Computed values

triclinic C9H8O4S (P-1), point defect Va_O, atomic position 2i: 0.24, 0.61, 0.89 by DD-RSH-CAM → (1-/0) charge transition level above the VBM 4.19 eV, (1-/0) charge transition level below the CBM 0.73 eV
monoclinic ZrSe2S (P2_1/m), (0 0 1) surface, 2 Se termination above Zr, from the bulk band edges by r²SCAN+rVV10 → electron affinity (EA) 5.11 eV